{"formula": "tetragonal V3Te2", "sg": "I4/mmm", "xc": "r2SCAN+rVV10", "maximum local magnetic moment [μB]": 1.40, "μ_0M_s [T]": 0.10, "modulus of the electron spin polarization P(EF) [%]": 5, "energetic preference for ferromagnetism over the lowest-lying alternative ordering [meV per magnetic atom]": -21}
{"formula": "tetragonal Li2FeF4", "sg": "P4/mmm", "xc": "r2SCAN+U", "maximum local magnetic moment [μB]": 3.47, "μ_0M_s [T]": 0.00, "energetic preference for ferromagnetism over the lowest-lying alternative ordering [meV per magnetic atom]": -37}
{"formula": "cubic LuHfCo4", "sg": "F-43m", "xc": "DFT (r2SCAN)", "maximum local magnetic moment [μB]": 1.39, "μ_0M_s [T]": 0.57, "modulus of the electron spin polarization P(EF) [%]": 38, "energetic preference for ferromagnetism over the lowest-lying alternative ordering [meV per magnetic atom]": 54}
{"formula": "Cs5Ni2Fe3O10", "sg": "C2", "xc": "r2SCAN+U", "maximum local magnetic moment [μB]": 3.64, "μ_0M_s [T]": 0.00, "energetic preference for ferromagnetism over the lowest-lying alternative ordering [meV per magnetic atom]": -363}
{"formula": "monoclinic BaSr2Mn2Si4O14", "sg": "C2", "xc": "r2SCAN+U", "remark": "the magnetic order is undecided", "maximum local magnetic moment [μB]": 3.33, "μ_0M_s [T]": 0.32, "energetic preference for ferromagnetism over the lowest-lying alternative ordering [meV per magnetic atom]": 0.0}
{"formula": "trigonal Cr2Mn3H5", "sg": "P-3m1", "xc": "DFT (r2SCAN)", "maximum local magnetic moment [μB]": 2.81, "μ_0M_s [T]": 0.00, "modulus of the electron spin polarization P(EF) [%]": 0.00}
{"formula": "rhombohedral VO", "sg": "R-3m", "xc": "hybrid DFT (HSE06)", "maximum local magnetic moment [μB]": 2.12, "μ_0M_s [T]": 0.00}
{"formula": "VMo2Cr", "sg": "P4/nmm", "xc": "DFT (r2SCAN)", "maximum local magnetic moment [μB]": 2.01, "μ_0M_s [T]": 0.00, "modulus of the electron spin polarization P(EF) [%]": 0.00, "energetic preference for ferromagnetism over the lowest-lying alternative ordering [meV per magnetic atom]": -107}
{"formula": "tetragonal SrCa2Fe2O5Cl2", "sg": "I4/mmm", "xc": "DFT (r2SCAN)", "maximum local magnetic moment [μB]": 3.62, "μ_0M_s [T]": 0.00, "energetic preference for ferromagnetism over the lowest-lying alternative ordering [meV per magnetic atom]": -378}
{"formula": "monoclinic NaNi3Al4O12", "sg": "C2/m", "xc": "DFT (r2SCAN)", "remark": "the magnetic order is undecided", "maximum local magnetic moment [μB]": 0.81, "μ_0M_s [T]": 0.06, "energetic preference for ferromagnetism over the lowest-lying alternative ordering [meV per magnetic atom]": -0.1}
{"formula": "monoclinic CuPd2F6", "sg": "P2_1/c", "xc": "DFT (r2SCAN)", "maximum local magnetic moment [μB]": 1.35, "energetic preference for ferromagnetism over the lowest-lying alternative ordering [meV per magnetic atom]": -84}
{"formula": "monoclinic FeBSe3", "sg": "C2/m", "xc": "r2SCAN+rVV10", "maximum local magnetic moment [μB]": 2.87, "μ_0M_s [T]": 0.00, "modulus of the electron spin polarization P(EF) [%]": 0.00, "energetic preference for ferromagnetism over the lowest-lying alternative ordering [meV per magnetic atom]": -18}
{"formula": "orthorhombic MnAlF7", "sg": "Imma", "xc": "DFT (r2SCAN)", "maximum local magnetic moment [μB]": 2.32, "μ_0M_s [T]": 0.00, "energetic preference for ferromagnetism over the lowest-lying alternative ordering [meV per magnetic atom]": -1}
{"formula": "triclinic Ni3SnO5", "sg": "P-1", "xc": "r2SCAN+U+rVV10", "maximum local magnetic moment [μB]": 1.68, "μ_0M_s [T]": 0.00, "energetic preference for ferromagnetism over the lowest-lying alternative ordering [meV per magnetic atom]": -91}
{"formula": "ZrRuF8", "sg": "Cmmm", "xc": "r2SCAN+rVV10", "maximum local magnetic moment [μB]": 1.06, "μ_0M_s [T]": 0.00, "energetic preference for ferromagnetism over the lowest-lying alternative ordering [meV per magnetic atom]": -1}
{"formula": "tetragonal MgTiTe", "sg": "I4/mmm", "xc": "r2SCAN+rVV10", "maximum local magnetic moment [μB]": 0.53, "μ_0M_s [T]": 0.00, "modulus of the electron spin polarization P(EF) [%]": 0.00, "energetic preference for ferromagnetism over the lowest-lying alternative ordering [meV per magnetic atom]": -6}
{"formula": "hexagonal Mo3MnIr12", "sg": "P-6m2", "xc": "DFT (r2SCAN)", "remark": "the magnetic order is undecided", "maximum local magnetic moment [μB]": 3.73, "μ_0M_s [T]": 0.00, "modulus of the electron spin polarization P(EF) [%]": 0.00, "energetic preference for ferromagnetism over the lowest-lying alternative ordering [meV per magnetic atom]": -1}
{"formula": "monoclinic VSb3S6", "sg": "C2/m", "xc": "r2SCAN+rVV10", "remark": "the magnetic order is undecided", "maximum local magnetic moment [μB]": 1.70, "μ_0M_s [T]": 0.10, "energetic preference for ferromagnetism over the lowest-lying alternative ordering [meV per magnetic atom]": 0.0}
{"formula": "monoclinic CuSnO3", "sg": "P2_1", "xc": "r2SCAN+rVV10", "maximum local magnetic moment [μB]": 0.60, "μ_0M_s [T]": 0.00, "modulus of the electron spin polarization P(EF) [%]": 0.00, "energetic preference for ferromagnetism over the lowest-lying alternative ordering [meV per magnetic atom]": -70}
{"formula": "monoclinic BaLaMnF7", "sg": "P2_1/c", "xc": "r2SCAN+U", "remark": "the magnetic order is undecided", "maximum local magnetic moment [μB]": 4.28, "μ_0M_s [T]": 0.40, "energetic preference for ferromagnetism over the lowest-lying alternative ordering [meV per magnetic atom]": 0.0}
{"formula": "Zr2V3Bi", "sg": "P63/mmc", "xc": "DFT (r2SCAN)", "remark": "the magnetic order is undecided", "maximum local magnetic moment [μB]": 1.42, "μ_0M_s [T]": 0.04, "modulus of the electron spin polarization P(EF) [%]": 6, "energetic preference for ferromagnetism over the lowest-lying alternative ordering [meV per magnetic atom]": -51}
{"formula": "trigonal LiFeTaS3", "sg": "P3m1", "xc": "r2SCAN+rVV10", "maximum local magnetic moment [μB]": 2.98, "μ_0M_s [T]": 0.00, "energetic preference for ferromagnetism over the lowest-lying alternative ordering [meV per magnetic atom]": -160.8}
{"formula": "hexagonal Re4FeAlB2", "sg": "P-6m2", "xc": "DFT (r2SCAN)", "maximum local magnetic moment [μB]": 3.16, "μ_0M_s [T]": 0.00, "modulus of the electron spin polarization P(EF) [%]": 0.00, "energetic preference for ferromagnetism over the lowest-lying alternative ordering [meV per magnetic atom]": -44}
{"formula": "LaMnF6", "sg": "P-1", "xc": "hybrid DFT (HSE06)", "maximum local magnetic moment [μB]": 3.24, "μ_0M_s [T]": 0.00, "energetic preference for ferromagnetism over the lowest-lying alternative ordering [meV per magnetic atom]": -12}